Simulation summary

Within GGA-PBE, the (110) facet of cubic boron monoarsenide (space group F-43m) (15.3 Å slab) is found to have an EA of 4.78 eV.
BiSbSeTe2 (space group R3m) was studied in HSE, where its computed smallest valence-to-conduction band gap at the same k-point equals 0.472 eV.
Substitutional arsenic on the sulfur site (AsS) in rhombohedral sodium bismuth disulfide (space group R-3m) (1 out of 14) was studied in r²SCAN, where its lattice parameter a equals 4.047 Å, its cell parameter along the c axis equals 20.36 Å, its doped-site bond distance d$_{avg}$, averaged over the 6 nearest neighbours equals 2.931 Å and its relative change in volume per atom equals 0.720 %.
A neutral vacant molybdenum site (VMo) in a sheet of molybdenum tungsten sulfide (MoW$_2$S$_6$) (36-atom supercell) was studied in HSE, where its computed HOMO-LUMO gap equals 0.815 eV.
The (10-10) facet of hexagonal niobium rhenium silicide (NbReSi) (space group P-62m) (17.9 Å slab) was studied in AM05, where its workfunction equals 4.19 eV.
Within PBE0@PBE, the (11-20) facet of rhombohedral ordered Cd$_{0.5}$Zn$_{0.5}$Te (space group R3m) (6.8 Å slab) is found to have a computed band gap of 2.99 eV.
Within LDA, tetragonal Hf$_5$CP$_4$ (space group I4/m) is found to have a computed band gap of 0.00 eV.
InAlO3 (space group R32) was studied in PBEsol+D3(BJ), where its atomic volume equals 10.4 A^3/atom.